Relaxed structures from a DFT study of Sn on Si's site at the Si core of the 90° Shockley partial in SiC (F-43m)

They can include metastable forms and reference structures, such as a clean host or a free molecule. Learned potentials proposed many of the starting structures, and made any amorphous part.

The defect in the dipole's cell (C288Si287Sn, charge +2), relaxed in r2SCAN:
576
Lattice="15.0888 -15.1411 0.0158 16.9147 15.1411 -0.0209 0 0 12.3218" pbc="T T T"
Si 17.45 -12.278 0.013
C 12.056 -10.421 0.011
Si 13.836 -9.784 0.01
C 8.445 -7.887 0.018
C 20.928 -5.374 0.004
Si 22.701 -4.78 0.02
Si 6.575 -4.719 0.013
C 22.755 -2.897 0.021
C 27.845 -2.919 0.006
C 6.363 -2.84 0.014
Si 2.861 -2.197 0.013
C 2.618 -0.306 0.03
Si 0.805 0.322 0.003
Si 6.021 0.431 0.023
C 27.268 2.154 0.005
Si 29.043 2.824 -0.006
C 18.147 4.731 -0.002
C 23.548 4.68 0.028
C 12.845 4.751 -0.001
Si 25.352 5.323 0.005
Si 14.624 5.373 -0.002
Si 19.947 5.351 0.003
C 9.339 7.244 -0.003
C 14.628 7.248 0.003
C 19.96 7.246 0.002
Si 11.103 7.856 0.017
Si 16.397 7.884 -0.002
Si 21.748 7.874 0.007
C 11.081 9.714 0.046
C 16.359 9.77 -0.005
C 21.716 9.771 -0.002
Si 12.827 10.355 0.004
Si 18.122 10.405 -0.007
C 18.024 12.296 -0.014
Si 14.469 12.905 -0.018
Si 23.545 2.754 0.064
Si 24.526 -2.322 0.169
C 25.058 -0.5 0.605
C 26.592 -0.495 1.316
C 13.053 -12.939 1.547
C 14.739 -10.409 1.549
C 20.024 -10.349 1.536
Si 16.502 -9.769 1.548
C 11.134 -7.898 1.549
C 16.492 -7.884 1.544
C 21.773 -7.869 1.539
Si 12.934 -7.266 1.548
Si 23.545 -7.284 1.549
Si 18.26 -7.245 1.544
C 12.974 -5.36 1.547
C 18.295 -5.365 1.541
C 7.555 -5.299 1.548
Si 9.397 -4.724 1.547
Si 14.78 -4.737 1.543
Si 20.069 -4.747 1.543
C 20.153 -2.865 1.536
C 14.888 -2.84 1.543
Si 11.355 -2.21 1.544
Si 16.706 -2.208 1.535
C 22.173 -0.38 1.486
C 11.616 -0.3 1.535
C 16.931 -0.319 1.52
Si 13.489 0.347 1.534
Si 18.765 0.313 1.494
Si 30.172 0.309 1.511
Si 8.431 0.585 1.493
C 3.255 2.237 1.537
C 13.623 2.222 1.532
C 18.956 2.2 1.524
C 8.407 2.373 1.522
Si 20.795 2.804 1.531
Si 4.962 2.935 1.528
Si 15.424 2.854 1.534
C 15.485 4.734 1.538
C 20.844 4.708 1.541
C 26.244 4.661 1.539
C 10.208 4.778 1.535
Si 6.686 5.425 1.514
Si 11.981 5.38 1.545
Si 17.272 5.368 1.538
C 22.666 7.248 1.55
C 17.285 7.256 1.54
Si 13.745 7.871 1.546
Si 19.067 7.887 1.54
C 13.711 9.745 1.547
C 19.035 9.784 1.537
Si 15.46 10.393 1.536
Si 20.812 10.424 1.539
C 15.369 12.277 1.524
Si 17.104 12.928 1.526
C 16.89 14.82 1.519
Si 14.811 -12.297 1.551
Si 11.133 -9.815 1.553
Si 7.545 -7.243 1.56
C 23.543 -5.441 1.557
Si 25.293 -4.835 1.624
C 3.797 -2.812 1.571
C 9.536 -2.83 1.623
Si 21.928 -2.269 1.551
Si 26.966 -2.33 1.554
Si 5.565 -2.153 1.581
C 5.334 -0.247 1.602
Si 3.458 0.355 1.563
Si 26.269 2.722 1.552
Si 10.189 2.938 1.552
Si 22.654 5.323 1.567
C 11.983 7.237 1.554
C 25.265 -2.994 1.714
C 24.384 2.106 1.655
Si 23.922 0.232 1.867
C 9.096 -0.291 2.974
C 29.28 -0.339 3.012
Si 21.343 0.27 3.015
Si 27.402 0.262 2.963
C 15.713 -12.927 3.09
Si 17.455 -12.28 3.097
C 12.052 -10.43 3.09
C 17.393 -10.399 3.089
Si 13.834 -9.789 3.088
Si 19.141 -9.746 3.087
C 8.444 -7.891 3.098
C 13.827 -7.893 3.086
C 19.13 -7.879 3.084
Si 10.246 -7.261 3.096
Si 15.61 -7.26 3.084
Si 20.892 -7.261 3.082
C 15.651 -5.368 3.081
C 20.904 -5.409 3.083
C 10.276 -5.344 3.097
Si 22.671 -4.84 3.09
Si 6.654 -4.651 3.096
Si 12.095 -4.725 3.091
Si 17.437 -4.734 3.08
C 22.678 -3.016 3.086
C 27.848 -2.905 3.102
C 12.195 -2.811 3.102
C 17.541 -2.847 3.075
C 6.655 -2.67 3.09
Si 2.852 -2.199 3.098
Si 8.616 -2.152 3.085
Si 14.038 -2.208 3.088
Si 19.332 -2.221 3.073
C 2.626 -0.304 3.09
C 14.251 -0.315 3.087
C 19.545 -0.333 3.051
Si 0.818 0.324 3.073
Si 16.096 0.327 3.069
Si 10.851 0.363 3.105
C 11.006 2.236 3.069
C 16.273 2.211 3.07
C 21.656 2.157 3.094
C 27.244 2.16 3.064
C 5.808 2.376 3.079
Si 18.085 2.842 3.068
Si 29.032 2.813 3.061
Si 12.787 2.862 3.082
Si 7.544 3.012 3.072
C 12.839 4.734 3.081
C 18.153 4.734 3.075
C 23.545 4.678 3.128
C 7.567 4.838 3.06
Si 25.352 5.319 3.087
Si 9.338 5.411 3.078
Si 14.616 5.366 3.081
Si 19.955 5.357 3.08
C 14.625 7.243 3.083
C 9.338 7.256 3.08
C 19.975 7.263 3.079
Si 11.107 7.852 3.101
Si 16.394 7.882 3.08
Si 21.771 7.9 3.085
C 11.091 9.7 3.128
C 16.358 9.768 3.077
C 21.763 9.829 3.076
Si 12.827 10.359 3.093
Si 18.12 10.405 3.076
C 18.018 12.295 3.07
Si 14.464 12.915 3.057
Si 5.99 0.533 3.199
Si 23.533 2.754 3.185
Si 24.359 -2.346 3.265
C 23.846 -0.512 3.729
Si 8.106 0.529 4.316
C 22.306 -0.499 4.401
C 26.735 -0.382 4.548
C 13.039 -12.944 4.623
Si 14.805 -12.303 4.629
C 14.735 -10.414 4.629
C 20.023 -10.351 4.637
Si 11.153 -9.796 4.633
Si 16.5 -9.773 4.629
C 11.148 -7.891 4.63
C 16.49 -7.888 4.625
C 21.773 -7.863 4.626
Si 12.941 -7.262 4.626
Si 23.545 -7.274 4.638
Si 7.545 -7.242 4.639
Si 18.257 -7.249 4.623
C 12.983 -5.362 4.622
C 18.291 -5.372 4.621
C 23.545 -5.424 4.643
C 7.554 -5.305 4.636
Si 20.063 -4.759 4.621
Si 9.373 -4.689 4.636
Si 14.786 -4.736 4.621
C 20.14 -2.888 4.616
C 3.813 -2.827 4.626
C 14.899 -2.843 4.617
Si 21.911 -2.325 4.608
Si 26.96 -2.273 4.631
Si 5.582 -2.15 4.632
Si 16.708 -2.206 4.614
C 16.926 -0.318 4.605
Si 3.419 0.343 4.645
Si 13.431 0.341 4.643
Si 18.741 0.318 4.594
Si 30.152 0.306 4.571
C 3.249 2.233 4.626
C 13.63 2.219 4.616
C 18.943 2.206 4.611
C 8.425 2.335 4.569
Si 15.423 2.85 4.614
Si 20.775 2.82 4.618
Si 26.339 2.802 4.637
Si 4.96 2.927 4.635
Si 10.188 2.916 4.611
C 15.489 4.734 4.618
C 20.837 4.72 4.625
C 26.28 4.706 4.622
C 10.21 4.772 4.609
Si 22.647 5.337 4.648
Si 6.684 5.428 4.609
Si 11.982 5.377 4.627
Si 17.274 5.367 4.617
C 11.985 7.237 4.637
C 17.288 7.256 4.618
C 22.665 7.257 4.631
Si 13.747 7.87 4.626
Si 19.07 7.886 4.619
C 13.716 9.741 4.627
C 19.039 9.781 4.614
Si 15.461 10.396 4.616
Si 20.816 10.42 4.616
C 15.368 12.285 4.604
Si 17.106 12.93 4.606
C 16.892 14.822 4.586
Si 25.302 -4.823 4.682
C 25.279 -2.973 4.738
C 9.416 -2.748 4.656
Si 11.31 -2.168 4.654
C 5.184 -0.276 4.677
C 11.571 -0.274 4.684
C 24.557 2.14 4.74
Si 24.99 0.258 4.953
C 7.815 -0.284 5.984
Si 21.515 0.262 6.043
Si 8.326 -2.151 6.109
Si 19.344 -2.217 6.148
C 14.296 -0.317 6.149
C 19.632 -0.335 6.094
C 29.363 -0.342 6.127
Si 16.097 0.325 6.142
Si 27.568 0.261 6.082
C 21.688 2.159 6.135
Si 7.572 2.953 6.122
C 7.572 4.802 6.134
Si 9.338 5.399 6.15
C 18.034 12.299 6.147
Si 14.469 12.906 6.144
C 15.708 -12.928 6.172
Si 17.45 -12.281 6.177
C 12.058 -10.426 6.172
C 17.392 -10.396 6.171
Si 13.837 -9.787 6.171
Si 19.138 -9.731 6.168
C 8.446 -7.886 6.179
C 13.83 -7.892 6.166
C 19.135 -7.862 6.165
Si 10.247 -7.258 6.167
Si 15.611 -7.258 6.165
Si 20.901 -7.239 6.164
C 15.654 -5.367 6.161
C 20.927 -5.371 6.166
C 10.283 -5.34 6.156
Si 22.701 -4.78 6.181
Si 6.603 -4.702 6.175
Si 12.102 -4.73 6.159
Si 17.439 -4.732 6.16
C 22.755 -2.897 6.182
C 27.845 -2.917 6.168
C 6.531 -2.804 6.172
C 12.211 -2.832 6.153
C 17.548 -2.842 6.153
Si 2.877 -2.197 6.176
Si 14.05 -2.204 6.154
C 2.629 -0.308 6.193
Si 0.812 0.322 6.165
Si 6.04 0.371 6.192
C 16.275 2.212 6.152
C 27.268 2.154 6.166
C 5.866 2.264 6.152
C 11.066 2.346 6.153
Si 18.081 2.846 6.151
Si 23.544 2.755 6.225
Si 29.044 2.821 6.155
Si 12.823 2.903 6.157
C 18.151 4.735 6.158
C 23.549 4.681 6.189
C 12.864 4.764 6.163
Si 25.352 5.324 6.166
Si 14.63 5.381 6.161
Si 19.95 5.355 6.164
C 9.338 7.247 6.157
C 14.635 7.255 6.165
C 19.967 7.254 6.162
Si 11.103 7.857 6.179
Si 16.401 7.889 6.159
Si 21.757 7.885 6.168
C 11.081 9.716 6.207
C 16.364 9.775 6.156
C 21.734 9.79 6.159
Si 12.827 10.357 6.165
Si 18.128 10.409 6.154
Si 24.525 -2.322 6.33
Si 10.911 0.502 6.292
C 25.058 -0.5 6.766
Si 8.809 0.519 7.34
C 26.591 -0.494 7.477
C 9.425 -2.732 7.596
C 22.171 -0.379 7.646
C 8.442 2.329 7.637
C 13.054 -12.94 7.709
Si 14.812 -12.299 7.713
C 14.739 -10.41 7.711
C 20.026 -10.359 7.695
Si 11.134 -9.818 7.711
Si 16.502 -9.77 7.71
C 11.139 -7.904 7.704
C 16.493 -7.884 7.706
C 21.772 -7.869 7.698
Si 12.937 -7.269 7.705
Si 23.544 -7.284 7.71
Si 7.548 -7.238 7.721
Si 18.26 -7.244 7.705
C 12.981 -5.366 7.698
C 18.295 -5.364 7.702
C 23.542 -5.44 7.718
C 7.557 -5.298 7.711
Si 9.377 -4.676 7.668
Si 14.785 -4.737 7.699
Si 20.069 -4.745 7.705
C 20.152 -2.863 7.697
C 3.829 -2.812 7.72
C 14.9 -2.842 7.693
Si 21.928 -2.268 7.712
Si 26.966 -2.329 7.715
Si 11.358 -2.164 7.672
Si 16.712 -2.205 7.69
Si 5.613 -2.148 7.737
C 11.765 -0.304 7.727
C 16.942 -0.317 7.675
Si 3.477 0.348 7.73
Si 13.51 0.329 7.7
Si 18.768 0.315 7.652
Si 30.175 0.309 7.673
C 3.257 2.231 7.698
C 13.646 2.218 7.695
C 18.959 2.202 7.685
Si 26.269 2.722 7.712
Si 20.796 2.806 7.691
Si 4.97 2.916 7.682
Si 15.428 2.854 7.694
Si 10.195 2.958 7.681
C 15.493 4.737 7.699
C 20.846 4.711 7.702
C 26.245 4.661 7.7
C 10.216 4.8 7.698
Si 22.655 5.327 7.728
Si 6.686 5.422 7.67
Si 11.988 5.388 7.701
Si 17.276 5.371 7.699
C 11.988 7.245 7.715
C 17.29 7.26 7.7
C 22.669 7.253 7.711
Si 13.748 7.876 7.705
Si 19.072 7.891 7.701
C 13.714 9.75 7.708
C 19.043 9.788 7.697
Si 15.462 10.396 7.696
Si 20.822 10.429 7.698
C 15.37 12.28 7.683
Si 17.107 12.929 7.683
C 16.896 14.82 7.681
Si 25.292 -4.834 7.785
C 5.341 -0.256 7.785
C 24.383 2.106 7.816
C 25.264 -2.994 7.875
Si 23.921 0.233 8.028
C 9.101 -0.268 9.079
Si 27.402 0.262 9.123
C 17.394 -10.4 9.25
Si 13.834 -9.789 9.249
Si 19.142 -9.748 9.242
C 13.827 -7.893 9.246
C 19.13 -7.88 9.243
Si 10.246 -7.256 9.237
Si 15.609 -7.259 9.245
Si 20.892 -7.262 9.241
C 15.651 -5.367 9.241
C 20.904 -5.409 9.245
C 10.279 -5.337 9.214
Si 12.101 -4.728 9.233
Si 17.436 -4.733 9.241
C 22.678 -3.016 9.248
C 12.214 -2.824 9.223
C 17.541 -2.845 9.236
Si 2.855 -2.201 9.246
Si 14.055 -2.206 9.23
Si 19.332 -2.219 9.235
Si 8.628 -2.115 9.155
C 14.316 -0.316 9.245
C 19.546 -0.331 9.213
C 29.281 -0.339 9.172
Si 0.823 0.324 9.236
Si 16.124 0.326 9.232
Si 21.343 0.271 9.177
Si 10.878 0.353 9.209
C 11.013 2.238 9.214
C 16.283 2.212 9.233
C 27.244 2.16 9.225
C 5.818 2.361 9.233
Si 18.09 2.844 9.23
Si 29.032 2.813 9.222
Si 12.791 2.862 9.223
Si 7.561 2.983 9.17
C 12.844 4.736 9.24
C 18.157 4.736 9.237
C 7.572 4.824 9.202
Si 25.353 5.321 9.248
Si 9.337 5.414 9.23
Si 14.619 5.367 9.237
Si 19.957 5.358 9.242
C 14.627 7.244 9.243
C 9.337 7.259 9.242
C 19.977 7.265 9.241
Si 16.396 7.883 9.239
Si 21.773 7.902 9.247
C 16.359 9.769 9.236
C 21.766 9.831 9.239
Si 18.121 10.405 9.233
C 18.02 12.295 9.223
Si 14.465 12.915 9.216
C 15.715 -12.928 9.252
Si 17.458 -12.282 9.255
C 12.052 -10.429 9.25
C 8.445 -7.888 9.258
Si 22.671 -4.84 9.251
Si 6.657 -4.644 9.257
C 27.849 -2.904 9.262
C 6.658 -2.669 9.265
C 2.635 -0.306 9.257
C 21.657 2.158 9.255
Si 23.534 2.755 9.345
C 23.546 4.68 9.289
Si 11.107 7.853 9.26
C 11.091 9.701 9.289
Si 12.827 10.36 9.254
Si 24.359 -2.346 9.427
Si 6.017 0.515 9.373
C 23.845 -0.512 9.89
Si 8.121 0.581 10.404
C 9.541 -2.81 10.636
C 22.305 -0.499 10.563
C 26.735 -0.382 10.708
Si 30.151 0.306 10.731
C 8.425 2.372 10.704
Si 10.175 2.923 10.728
C 16.89 14.822 10.746
C 13.039 -12.943 10.784
Si 14.805 -12.302 10.79
C 14.735 -10.412 10.79
C 20.025 -10.349 10.792
Si 11.151 -9.792 10.791
Si 16.5 -9.772 10.789
C 11.145 -7.884 10.784
C 16.489 -7.887 10.786
C 21.776 -7.869 10.783
Si 12.939 -7.26 10.784
Si 23.545 -7.275 10.798
Si 7.547 -7.24 10.8
Si 18.257 -7.249 10.783
C 12.98 -5.36 10.778
C 18.289 -5.371 10.782
C 23.545 -5.425 10.805
C 7.558 -5.296 10.798
Si 20.062 -4.76 10.782
Si 25.302 -4.823 10.843
Si 9.398 -4.712 10.757
Si 14.784 -4.737 10.781
C 20.138 -2.888 10.779
C 3.784 -2.83 10.776
C 14.895 -2.843 10.778
Si 21.91 -2.325 10.77
Si 26.961 -2.273 10.792
Si 5.538 -2.158 10.783
Si 11.36 -2.208 10.763
Si 16.709 -2.205 10.777
C 11.614 -0.304 10.785
C 16.937 -0.318 10.777
Si 3.423 0.345 10.814
Si 13.5 0.343 10.77
Si 18.747 0.318 10.76
C 3.253 2.234 10.786
C 13.627 2.22 10.774
C 18.945 2.206 10.775
Si 20.777 2.82 10.78
Si 26.34 2.802 10.798
Si 4.963 2.934 10.777
Si 15.428 2.853 10.771
C 15.487 4.734 10.778
C 20.838 4.72 10.787
C 26.28 4.707 10.783
C 10.214 4.773 10.767
Si 22.648 5.337 10.809
Si 6.69 5.42 10.755
Si 11.98 5.379 10.777
Si 17.274 5.366 10.777
C 11.985 7.237 10.796
C 17.285 7.254 10.779
C 22.665 7.258 10.792
Si 13.746 7.869 10.784
Si 19.067 7.883 10.78
C 13.715 9.74 10.787
C 19.033 9.778 10.774
Si 15.461 10.395 10.775
Si 20.807 10.416 10.774
C 15.368 12.284 10.763
Si 17.105 12.93 10.762
C 25.279 -2.973 10.899
C 5.201 -0.276 10.854
C 24.557 2.14 10.901
Si 24.99 0.258 11.114
C 7.939 -0.078 12.211
Si 21.516 0.261 12.207
Si 27.567 0.261 12.242
C 15.708 -12.927 12.332
C 17.393 -10.394 12.33
Si 19.14 -9.729 12.325
C 13.826 -7.888 12.328
C 19.136 -7.861 12.324
Si 10.246 -7.259 12.326
Si 15.609 -7.257 12.327
Si 20.903 -7.242 12.323
C 15.649 -5.365 12.324
C 10.282 -5.342 12.315
Si 12.102 -4.736 12.321
Si 17.437 -4.733 12.322
C 12.207 -2.833 12.317
C 17.543 -2.843 12.318
Sn 8.375 -2.17 12.283
Si 14.048 -2.213 12.318
Si 19.343 -2.218 12.311
C 14.281 -0.318 12.317
C 19.633 -0.336 12.26
C 29.362 -0.342 12.287
Si 16.102 0.324 12.309
Si 11.118 0.5 12.314
C 16.269 2.21 12.315
C 21.688 2.158 12.297
C 5.857 2.294 12.314
C 11.007 2.298 12.306
Si 18.08 2.844 12.313
Si 12.819 2.897 12.312
Si 7.569 2.969 12.262
C 7.573 4.808 12.296
Si 9.339 5.397 12.306
